Calculated properties

| compound | symmetry | functional | mean electron effective mass [electron masses] |
|---|---|---|---|
| ordered AlP₀.₅As₀.₅ | R3m | PW91 | 0.32 |
| Hf₃Si₃N₈ | Imm2 | PBEsol | 0.48 |